Calculated properties

With r²SCAN, we obtain for NaGaSnS4 (I-4) a calculated minimum direct energy gap of 2.893 eV. Calculations on ScGa3InN5 (#44) with SevenNet-0 (machine-learned potential) (remark: doubtful: the cell and its end members may not have kept one structure) yield a mixing enthalpy with respect to Immm Sc4InN5 and Immm Ga4InN5 of 13.50 meV atom⁻¹. Calculations on Ba2CaAu (P4/mmm) with PET-MAD-S 1.6 (machine-learned potential) yield an enthalpy of formation of -0.42 eV per atom. With r²SCAN, we obtain for SnSi3 (#63) a calculated band gap of 0.45 eV. Calculations on BaSrNi2Si2 (#99) with PBEsol yield a product of resistivity and electron mean free path in the ab plane of 13.16 10⁻¹⁶ Ω m², a c-axis resistivity scaling figure of merit (ρ_0λ) of 30.84 10⁻¹⁶ Ω m², a Voigt-Reuss-Hill Poisson ratio ν_VRH of 0.216, a polycrystalline longitudinal sound velocity of 3.344 km s⁻¹, a transverse wave speed c_T in a polycrystalline solid of 2.012 km s⁻¹ and a Debye temperature from elastic wave velocities of 229.3 K. Calculations on In4GaP4Bi (#44) with PET-MAD-S 1.6 (machine-learned potential) yield a lowest q = 0 optical phonon frequency ν_opt (minus sign if imaginary) of 27.90 cm⁻¹. Calculations on RaPbWO6 (#149) with LDA yield an electron effective mass of 0.42 m0. Calculations on 1T-vanadium diselenide (biaxially strained by -0.8% in the (0001) plane) with rVV10 yield a net magnetization of 0.24 μ_B/atom. Experimentally, Si3N4 (amorphous) has a band gap of 5.0 eV (stoichiometric). Calculations on beta-Si3N4 (P63/m) with HLE17 yield a calculated band gap of 5.25 eV. With MGGAC, we obtain for MgCd4Se5 (#119) an electron effective mass of 0.18 m0. Calculations on BaCu2As2 (P4/mmm) with r²SCAN yield a mean density of states in a window of roughly ±0.2 eV centred on E_F of 0.376 states/eV per atom, an isotropically averaged Drude plasma energy of 4.505 eV, an in-plane Drude plasma frequency of 4.710 eV, an ω_p ∥ c of 4.065 eV, a direction-averaged resistivity scaling figure of merit (ρ_0λ) of 16.98 10⁻¹⁶ Ω m² and a product of resistivity and electron mean free path in the ab plane of 15.46 10⁻¹⁶ Ω m². With SOGGA11-X, we obtain for MgHfO3 (R3c) a calculated minimum direct energy gap of 9.212 eV. With WC, we obtain for Hf3TaO (#221) an atomic volume of 17.2 Å^3/atom. Calculations on AlB3N3P (Cm) with PBEsol yield an enthalpy of formation of -0.70 eV per atom. Calculations on TiMoSi2 (#12) (lattice fixed to that of TiNbSi2) with r²SCAN yield a mean distance to the closest neighbouring atom of 2.595 Å and a ⟨d⟩ from the Mo site to its 12 NNs of 2.804 Å. With WC, we obtain for BeZnSeTe (Pmm2) a calculated minimum direct energy gap of 1.364 eV.